Computed values

1. Hf2ZrTiS8 in P2/m, -1% biaxial strain in the (001) plane: PBE+D3(BJ) hole mass (harmonic mean over directions) 0.550 m_e, energy relative to the unstrained cell 2.434 meV/atom, mean in-plane stress, positive in tension -1.765 GPa
2. spinel cadmium aluminum oxide, uniaxial strain ε = +0.8% along [001]: PBEsol energy relative to the unstrained cell 0.213 meV/atom, uniaxial stress, positive in tension 0.909 GPa
3. monoclinic TaVO5 in Pm, at a pressure of 15 GPa: LDA computed band gap 1.15 eV
4. orthorhombic Ge2CN4 in Aea2, lattice fixed to that of Si2CN4: PBE computed band gap 3.61 eV